Calculated properties

Task: estimate the r2SCAN result for the point defect N_i in 4H-carborundum.
Answer: distance from the N atom to its nearest neighbour, C (charge 0) 1.38 Å and distance from the N atom to its nearest neighbour, C (charge -1) 1.43 Å